Simulation summary

crystal; system; theory; remark; result
Rh(111) with no preadsorbed species; "band of the in-plane vibration of H bonded to three Rh (the lower in wavenumber of 2 such; one mode per cell) at the reacting site after the step N2H4 → NHNH2* + H* (N2H4 dissociates at a bond to H), slab model with a cell area of 1.0 nm²"; DFT-PBEsol; "such values missed their lab check in r2SCAN+rVV10; the product may have lower forms"; harmonic vibrational frequency 792 1/cm
bare MgO(100); "band of the rock of CH3 bonded to Mg and Si (mixed with the rock of CH3 bonded to Si; the lower in wavenumber of 2 such; 2 modes per cell) at the reacting site after the step SiMe3(NMe2) → SiMe3* + NMe2*, slab model with a cell area of 1.4 nm²"; HSE06-D3(BJ); "such values missed their lab check in r2SCAN+rVV10; the product may have lower forms"; intensity-weighted band center in the harmonic approximation 702 1/cm